Calculated properties

formula & symmetry & system & functional & remark & result \\
\hline
Si(100)-(2×1), with one OH and one H on each dimer, and every OH on the same side of the row & - & those unreacted O-H bonds that were held in place (1 per cell) around the step O-H* + O-MoO2Cl* → (O)2MoO2* + HCl (earlier: MoO2Cl2 binds at O-H and loses Cl as HCl), 1.2 nm² cell & finite-field PBEsol & not checked against measurements; another conformer than in r2SCAN+rVV10; the product may have lower forms; each bond is taken as a local mode & total infrared stretching intensity after the reaction step, polarised perpendicular to the surface 9 km/mol \\
Ga at the As site near the In0.5Ga0.5As(110) interface with Al2O3 on top & - & 0.7 Å into the In0.5Ga0.5As from interface 1, the upper (110) face of In0.5Ga0.5As against Al2O3, at a site bonded to 1 Al + 2 Ga + 1 In & HISS & one site in one model; shallow levels aren't counted; includes a wider rearrangement of the stack & stable charge state q at E_F = E_V (In0.5Ga0.5As) 2 e; thermodynamically stable charge state at E_F = E_CBM in In0.5Ga0.5As 0.00 e \\
solid Yb(C12H26N5)(C5H5)2 (C12H26N5 has SMILES CC(C)N=C(N=C(N(C)C)N(C)C)[N-]C(C)C) & - & molecular solid, space group: P-1, formula units per primitive cell: 2 & r2SCAN-D4//rev-vdW-DF2 & the same calculation in rev-vdW-DF2 missed its lab check on differences between like compounds & static-lattice sublimation energy 129.6 kJ mol⁻¹; subl. enthalpy (298 K, ΔE_static − 2RT approximation) 124.6 kJ mol⁻¹; ΔE_disp (D4 part of the static sublimation energy) 90.0 kJ mol⁻¹ \\
polar orthorhombic (Pca21) HfO2 with Be on 3.12% of the cation sites and compensating vacancies on 1.56% of the O sites & - & (111) film at 0% biaxial strain, one quasi-random Hf31BeO63 cell, uniform polarization reversal with the polar and spacer layers swapping roles & r2SCAN+rVV10 & - & average relative displacement of anions and cations on polarization reversal 0.504 Å; effective anion charge averaged over the switching path -1.99 e \\
clean Si-Co-Si trilayer-terminated CoSi2(111) & - & C atom (bonded to H, 2 C and Hf) of intact adsorbed HfCp(NMe2)3, coverage = 0.91/nm2 & RPBE ΔSCF on r2SCAN+rVV10 geometries & its lab check passed, but had no case like this; partly dissociated, with a bond stretched by over 18%; the hole is probably overscreened in this small cell; a charge-transfer final state, so the main line may lie higher & BE(C 1s) relative to the Fermi edge with single-line experimental calibration 284.08 eV \\
zinc-blende gallium arsenide & - & complex of a silicon substitutional on gallium and a vacancy on the gallium sublattice, charge 0, spin 1, about C1 symmetry, nucleus: As with 1 Si at 2.36 Å and 2 Ga at 2.46 to 2.48 Å, 3.9 Å from the atom with the most spin & HSE06 & the ground state is unsure & atomic spin population (Voronoi partitioning) 0.054 electrons; spin-up minus spin-down s occupation in the atom's PAW sphere 0.005 electrons; N_p↑ − N_p↓ in the atom's PAW sphere 0.025 electrons; N_d↑ − N_d↓ in the atom's PAW sphere 0.001 electrons \\
the aqueous cleavage of the Ti-O bond of Ti(OH)3-OTi(OH)3 (a cluster model of TiO2) by HF2⁻ & - & 4 further explicit waters, etchant at 1 mol/L, a path on which the metal first binds the new group & ωB97M-V/C-PCM//B3LYP-D4 & this method missed its lab check; the change with temperature is unreliable; the metal has fewer neighbors than in many solids, so may react far more easily than its film; the metal may hold too few waters; ωB97M-V's barriers on metals are below measured ones; forms with a further bridge, which can be much lower, were left out & log₁₀(k_TST/s⁻¹) per bond (80 °C, [etchant] = 1 M) 6.6 \\
(11-20) surface of GaN, otherwise clean & - & reaction NH3(g) + Cl* → NH2* + HCl(g) (exchange with a surface group; the molecule's H atom bonds to the surface group's Cl atom, and the rest of the molecule stays on the surface) at a surface Ga atom, H on an adjacent N atom, 1.14 nm² surface cell & rev-vdW-DF2//r2SCAN+rVV10 & not checked against measurements; no saddle was found; the barrier may be largely the molecule's release from another site & activation energy from the adsorbed state 2.66 eV \\
oxidative addition of PH3 to Ir(acac)(CO)2 to form IrH(acac)(PH2)(CO)2 in the gas phase & - & acac: acetylacetonate & transition-state theory with Eckart tunneling on PW6B95-D3(BJ)//ωB97X-D3(BJ) & the same calculation in ωB97M-V missed its lab check on rates; may be far slower at low pressure & log₁₀[k_∞(100 °C)/(cm³ molec⁻¹ s⁻¹)] -26.4; log₁₀[k_∞(200 °C)/(cm³ molec⁻¹ s⁻¹)] -23.7; log₁₀[k_∞(300 °C)/(cm³ molec⁻¹ s⁻¹)] -21.8; log₁₀[k_∞(400 °C)/(cm³ molec⁻¹ s⁻¹)] -20.5 \\
monoclinic zirconia & P21/c & gallium substitutional on zirconium, charge +1, spin 1, about C1 symmetry, nucleus: O with 2 Zr at 2.06 to 2.11 Å and 1 O at 2.32 Å, 3.04 Å from the atom with the most spin & HSE06 & a lower, rearranged state exists & ¹⁷O HFC principal value A_ii (lowest in magnitude) 30.6 MHz; oxygen-17 hyperfine interaction tensor eigenvalue with the middle absolute value 32.0 MHz; ¹⁷O principal hyperfine coupling constant (largest in magnitude) -130 MHz; core contribution to the ¹⁷O Fermi contact term 46.5 MHz \\
amorphous InZnO_x (In/Zn = 1/5) & - & O atom (bonded to 4 Zn at 1.93 to 2.09 Å), defect-free, melt-quenched sample 5 & LAK on r2SCAN geometries & such values missed their lab check; a learned potential made the glass & ¹⁷O quadrupole coupling C_Q (eQV_zz/h) -2.45 MHz \\
Ru(dmbd)(CO)3/purge/O3/purge/H2/purge sequence for thermal ALD of Ru on Ru(10-15) & - & doses: 10 Pa for 2 s then 100 Pa for 10 s then 100 Pa for 10 s, with 5 s purges, dmbd: 2,3-dimethylbutadiene & a mean-field microkinetic model on RPBE//rev-vdW-DF2 (worse than guessing on published processes) & this model missed its lab check; every site acts as a step edge in the model; the precursor already loosens a ligand as it lands; the model has no sink for the precursor's carbon, so any that stays limits growth; no sign that the precursor is stable; near this end, etching may be this functional's error & upper edge of the ALD window within the scanned range of 50 to 400 °C 250 °C \\
InGaZnO4 & P2/m & Al on Zn's site next to a vacancy of In, with its cations ordered, on the In site with 6 O neighbours at a mean 2.19 Å, net spin 1 μB at charge -1 and 0 μB at charge -2 & HSE06 + one-dimensional multiphonon theory & from an extrapolated curve; near or past the s-wave limit, so it only shows fast capture; such values missed their lab check badly, and real capture can be far faster & hole capture cross section by direct multiphonon emission at 300 K for the defect in charge state -2 1.5e-13 cm²; hole capture cross section by direct multiphonon emission at 150 K for the defect in charge state -2 2.7e-13 cm²; hole capture cross section by direct multiphonon emission at 450 K for the defect in charge state -2 9.8e-14 cm²; hole trapping coefficient at 300 K via direct multiphonon emission, trap charge state -2 prior to capture 1.2e-06 cm³/s; apparent activation energy E_σ for hole capture at charge -2, from the cross-section near 300 K -0.02 eV \\
bare Ge(100) p(2×2) surface with tilted dimers & - & Cl atom (in Cl5Si2; bonded to Si; Cl-Si 2.08 Å) of reacted Si2Cl6 (split into Cl5Si2 (on Ge) and Cl (on Ge)), coverage = 0.78/nm2 & HSE06 ΔSCF on r2SCAN+rVV10 geometries & its lab check passed, but had no case like this; other products may be lower & E_B(Cl 2p3/2) (adsorbate-free surface E_vac = 0, calibrated to one experimental line) 204.90 eV \\
sapphire (alumina) & - & complex of a fluorine substitutional on oxygen and a germanium substitutional on aluminum, +1 charge state, S = 1/2, symmetry close to C1 & DD-PBE0 on HSE06 geometries & this charge is never the stable one & total spin-up minus spin-down population of the Al atoms 0.01 electrons; total spin-up minus spin-down population of the F atoms 0.10 electrons; total spin-up minus spin-down population of the Ge atoms 0.45 electrons; total spin-up minus spin-down population of the O atoms 0.45 electrons \\
amorphous GaZnO_x (Ga/Zn = 1/1) & - & O atom (bonded to 1 Ga and 2 Zn; 2.60 Å from the defect) at interstitial H (charge -1; as H on metal; nearest metals Zn at 1.6 Å, Zn at 2.0 Å, Zn at 3.2 Å, Ga at 3.2 Å and Zn at 3.5 Å) & HSE06 on r2SCAN geometries & such values missed their lab check; a learned potential made the glass; usually not the lowest form at this charge & ¹⁷O quadrupole coupling C_Q (eQV_zz/h) 5.45 MHz \\